First-principles data

According to HSE06@PBE, NaMgAs in P4/nmm has a calculated lowest direct band-gap energy E_dir of 1.643 eV.